SevenNet-l3i5 (machine-learned potential) gives FeRu [P4/mmm, no. 123] (+1% uniaxial strain along [100]) (remark: without LO-TO splitting) a highest optical phonon frequency at Γ of 296 1/cm.